Calculations on tetragonal Ta₂SrBaN₂O₄ (#107) with SevenNet-0 (machine-learned potential) (remark: doubtful: the cell and its end members may not have kept one structure) yield a mixing energy relative to SrTaNO₂ and BaTaNO₂ in the P4mm structure of 4.369 meV atom⁻¹.